DFT results

Calculations on a polar o-phase (Pca21) HfO$_{2}$ (111) film with 5 layers of metal ions and vacuum on both sides (c-axis polarization, per 45 Å² cell: 2 extra F⁻ on the positive side, 2 F in place of O on the negative side) with r2SCAN+rVV10 (remark: not checked against measurements) yield a mean bond length in cation plane 1 from the P+ surface of 2.102 angstrom, a mean bond length in cation plane 2 from the P+ surface of 2.139 angstrom, a mean bond length in cation plane 3 from the P+ surface of 2.139 angstrom, a mean bond length in cation plane 4 from the P+ surface of 2.137 angstrom and a mean bond length in cation plane 5 from the P+ surface of 2.102 angstrom.
With r2SCAN+rVV10, we obtain for a freestanding (111)-oriented film of cubic ZrO$_{2}$ (P-43m, 2 cation layers thick) (clean surface) (remark: not checked against measurements; the film left that phase as it relaxed, and what it became depends on the search) a mean cation–anion bond length in cation layer 1 (numbered from the surface, average of the two faces) of 2.177 angstrom.
With r2SCAN+rVV10, we obtain for a t-Hf$_{0.5}$Zr$_{0.5}$O$_{2}$ (001) slab in vacuum (P42/nmc, 6 cation layers) (Miller indices referred to a 3.6 × 3.6 × 5.2 Å cell, alternating Hf and Zr planes, 2 O adsorbed as peroxide per 26 Å² cell on each surface) (remark: not checked against measurements) a mean cation–anion bond length in cation layer 1 (numbered from the surface, average of the two faces) of 2.102 angstrom, a mean cation–anion bond length in cation layer 2 (numbered from the surface, average of the two faces) of 2.129 angstrom and a mean cation–anion bond length in cation layer 3 (numbered from the surface, average of the two faces) of 2.141 angstrom.